[rev-vdW-DF2 with HSE06 band edges] luzonite Ga3AlAs4 (P-43m, cubic), Au-on-Al substitution, ordered alloy, chemical potentials referenced to the elemental phases (remark: not checked against measurements): energy of defect formation with the Fermi level at the gap centre = 2.40 eV, stable charge state q at midgap EF = -1 e
[rev-vdW-DF2 with HSE06 band edges] cubic Ga3AlP4 (P-43m, cubic), La-on-Ga substitution, ordered alloy, chemical potentials referenced to the elemental phases (remark: not converged with the cell's size; not checked against measurements): energy of defect formation with the Fermi level at the gap centre = 0.62 eV, stable charge state q at midgap EF = 0.00 e
[rev-vdW-DF2 with HSE06 band edges] cubic Al4Sb3As (P-43m, cubic), Pt-on-Al substitution, ordered alloy, chemical potentials referenced to the elemental phases (remark: not checked against measurements): energy of defect formation with the Fermi level at the gap centre = 1.58 eV, stable charge state q at midgap EF = 0.00 e
[r2SCAN with HSE06 band edges] cubic Al8SbAs7 (F-43m, cubic), Ir-on-Al substitution, ordered alloy, 16e site, 3 As + 1 Sb neighbours at a mean 2.49 Å, pure elements as reservoirs (remark: not checked against measurements): energy of defect formation with the Fermi level at the gap centre = 2.69 eV, stable charge state q at midgap EF = 0.00 e
[r2SCAN with HSE06 band edges] tetragonal ZrSiO4 (I41/amd, tetragonal), B-on-O substitution, chemical potentials referenced to the elemental phases (remark: not checked against measurements): energy of defect formation with the Fermi level at the gap centre = 7.37 eV, stable charge state q at midgap EF = 3 e
[r2SCAN with HSE06 band edges] cubic InAl3P4 (P-43m, cubic), Li-on-In substitution, ordered alloy, chemical potentials referenced to the elemental phases (remark: not checked against measurements): energy of defect formation with the Fermi level at the gap centre = 1.28 eV, stable charge state q at midgap EF = -2 e
[rev-vdW-DF2 with HSE06 band edges] monoclinic BiSbTe3 (P2/m, monoclinic), Ag at an interstitial site, ordered alloy, chemical potentials referenced to the elemental phases (remark: an unsure finite-size correction; a lower state may be missing; not checked against measurements): energy of defect formation with the Fermi level at the gap centre = 0.47 eV, stable charge state q at midgap EF = 1 e
[rev-vdW-DF2 with HSE06 band edges] MgZn7Se8 (F-43m), Ga on Zn's site, an ordered alloy, on the 24g site with 4 Se neighbours at a mean 2.46 Å, with the pure elements as reservoirs (remark: not checked against measurements): energy of defect formation with the Fermi level at the gap centre = 0.33 eV, stable charge state q at midgap EF = 1 e
[HSE06] α-quartz GeO2, Pd at an interstitial site, chemical potentials referenced to the elemental phases (remark: a lower state may be missing; a hybrid suits this metal reservoir poorly; not checked against measurements): energy of defect formation with the Fermi level at the gap centre = 1.49 eV, stable charge state q at midgap EF = 1 e, defect formation energy of the +3 charge state for EF at the valence band edge = -3.52 eV, defect formation energy of the +2 charge state for EF at the valence band edge = -2.80 eV, defect formation energy of the +1 charge state for EF at the valence band edge = -1.30 eV, defect formation energy of the 0 charge state for EF at the valence band edge = 2.92 eV
[HSE06] zinc-blende BP, Re-on-B substitution, chemical potentials referenced to the elemental phases (remark: a hybrid suits this metal reservoir poorly; not checked against measurements): energy of defect formation with the Fermi level at the gap centre = 4.17 eV, stable charge state q at midgap EF = 0.00 e, defect formation energy of the +1 charge state for EF at the valence band edge = 4.14 eV, defect formation energy of the 0 charge state for EF at the valence band edge = 4.17 eV
[rev-vdW-DF2 with HSE06 band edges] cubic Ga7AlAs8 (F-43m, cubic), Au-on-Al substitution, ordered alloy, chemical potentials referenced to the elemental phases (remark: not checked against measurements): energy of defect formation with the Fermi level at the gap centre = 2.32 eV, stable charge state q at midgap EF = -1 e
[r2SCAN with HSE06 band edges] rhombohedral Pb2ZrTiO6 (R3m, rhombohedral), Rh-on-Pb substitution, substitutional 3a site bonded to 9 O, mean bond length at the site 2.77 Å, atoms exchanged with the pure elemental phases (remark: not checked against measurements): energy of defect formation with the Fermi level at the gap centre = 2.52 eV, stable charge state q at midgap EF = -1 e
[rev-vdW-DF2 with HSE06 band edges] wurtzite CdS, Rh-on-Cd substitution, chemical potentials referenced to the elemental phases (remark: not checked against measurements): energy of defect formation with the Fermi level at the gap centre = 2.53 eV, stable charge state q at midgap EF = 0.00 e
[HSE06] rhombohedral Bi2Te3, Ag at an interstitial site, chemical potentials referenced to the elemental phases (remark: a lower state may be missing; not checked against measurements): energy of defect formation with the Fermi level at the gap centre = 0.17 eV, stable charge state q at midgap EF = 1 e, defect formation energy of the +1 charge state for EF at the valence band edge = -0.26 eV
[rev-vdW-DF2 with HSE06 band edges] zinc-blende AlP (F-43m), Rh on Al's site, with the pure elements as reservoirs (remark: not checked against measurements): energy of defect formation with the Fermi level at the gap centre = 2.28 eV, stable charge state q at midgap EF = 0.00 e
[HSE06] HfSiO4 (I41/amd), interstitial Ar, with the pure elements as reservoirs (remark: a lower state may be missing; not checked against measurements): energy of defect formation with the Fermi level at the gap centre = 8.08 eV, stable charge state q at midgap EF = 0.00 e, defect formation energy of the 0 charge state for EF at the valence band edge = 8.08 eV, defect formation energy of the -2 charge state for EF at the valence band edge = 19.98 eV
[HSE06] zinc-blende ZnS (F-43m, cubic), Cl at an interstitial site, chemical potentials referenced to the elemental phases (remark: a lower state may be missing; not checked against measurements): energy of defect formation with the Fermi level at the gap centre = 2.82 eV, stable charge state q at midgap EF = 1 e, defect formation energy of the +1 charge state for EF at the valence band edge = 1.14 eV, defect formation energy of the -1 charge state for EF at the valence band edge = 4.72 eV
[r2SCAN with HSE06 band edges] tetragonal ZrO2 (P42/nmc, tetragonal), Fe-on-Zr substitution, growth conditions chosen to minimise the dopant's formation energy, chemical potentials of -2.59 eV (Fe) and -8.96 eV (Zr) referenced to the elements (remark: not checked against measurements): energy of defect formation with the Fermi level at the gap centre = 0.57 eV
[HSE06] α-AlF3, K at an interstitial site, chemical potentials referenced to the elemental phases (remark: a lower state may be missing; not checked against measurements): energy of defect formation with the Fermi level at the gap centre = -0.56 eV, stable charge state q at midgap EF = 1 e, defect formation energy of the +1 charge state for EF at the valence band edge = -5.83 eV
[r2SCAN+rVV10 with HSE06 band edges] triclinic Ge4SeS3 (P-1, triclinic), Cl-on-S substitution, ordered alloy, site 2i, nearest neighbors Ge ×3, mean distance 2.44 Å, μ set to pure-element values (remark: not checked against measurements): energy of defect formation with the Fermi level at the gap centre = 0.01 eV, stable charge state q at midgap EF = 1 e
[rev-vdW-DF2 with HSE06 band edges] cubic La2O3 (Ia-3, cubic), Hf-on-La substitution, substitutional 8a site bonded to 6 O, mean bond length at the site 2.45 Å, atoms exchanged with the pure elemental phases (remark: a lower state may be missing; not checked against measurements): energy of defect formation with the Fermi level at the gap centre = -0.50 eV, stable charge state q at midgap EF = 1 e
[r2SCAN with HSE06 band edges] MgZnO2 (Pmc21), Ir on Mg's site, an ordered alloy, with the pure elements as reservoirs (remark: not checked against measurements): energy of defect formation with the Fermi level at the gap centre = 7.45 eV, stable charge state q at midgap EF = 1 e
[r2SCAN with HSE06 band edges] rhombohedral LiNbO3 (R3c, rhombohedral), Sr-on-Nb substitution, chemical potentials referenced to the elemental phases (remark: not converged with the cell's size; not checked against measurements): energy of defect formation with the Fermi level at the gap centre = 5.36 eV, stable charge state q at midgap EF = -3 e
[HSE06] cubic Sc2O3, K-on-Sc substitution, substitutional 8a site bonded to 6 O, mean bond length at the site 2.12 Å, atoms exchanged with the pure elemental phases (remark: a hybrid suits this metal reservoir poorly; not checked against measurements): energy of defect formation with the Fermi level at the gap centre = 7.75 eV, stable charge state q at midgap EF = -2 e, defect formation energy of the +2 charge state for EF at the valence band edge = 10.37 eV, defect formation energy of the +1 charge state for EF at the valence band edge = 10.78 eV, defect formation energy of the 0 charge state for EF at the valence band edge = 11.41 eV, defect formation energy of the -1 charge state for EF at the valence band edge = 12.36 eV